Calculated properties

anatase titanium dioxide in I4$_{1}$/amd, N$_{\mathrm{O}}$–Y$_{\mathrm{Ti}}$ center, charge +1, spin 1/2, about Cs symmetry, nucleus: Ti with 5 O at 1.84 to 2.12 Å and 1 N at 1.98 Å, 1.98 Å from the atom with the most spin by HSE06 -> isotropic ⁴⁷Ti hyperfine coupling a 3.72 MHz, axial ⁴⁷Ti hyperfine coupling b (A∥ = a + 2b) 0.23 MHz, quadrupole coupling eQVzz/h of ⁴⁷Ti 34.3 MHz, field-gradient asymmetry η 0.09, net spin on the atom (in its Voronoi cell) -0.024 electrons, net s spin on the atom (in its PAW sphere) -0.002 electrons
tetragonal SrTiO3 in I4/mcm, Au on Ti's site, charge -2, spin 1/2, about C1 symmetry, nucleus: Ti with 6 O at 1.82 to 2.07 Å, 3.9 Å from the atom with the most spin by DD-PBE0 on HSE06 geometries (remark: hardly checked against measurements for such a metal; this charge is never the stable one; some of the distortion may be the host's own) -> isotropic ⁴⁷Ti hyperfine coupling a -5.39 MHz, axial ⁴⁷Ti hyperfine coupling b (A∥ = a + 2b) -1.26 MHz
monoclinic hafnium oxide in P2$_{1}$/c, Ti$_{\mathrm{Hf}}$–Zr$_{\mathrm{Hf}}$ center, charge -2, spin 1, about C1 symmetry, nucleus: Ti with 7 O at 2.14 to 2.34 Å, part of the defect and with the most spin by HSE06 (remark: transition-metal guests' couplings missed their lab check; much of the isotropic part may be the PAW potential's error; the orbital term is left out, and may be large) -> isotropic ⁴⁷Ti hyperfine coupling a 40.5 MHz